DFT results

Calculations on ZrNiGe in P6̄2m, #189 with r2SCAN+rVV10 yield a density of 7.98 g/cm³, an energy above competing phases of 86 meV/atom, a cohesive energy of 5.75 eV/atom and a states at Fermi level of 0.51 per eV per atom.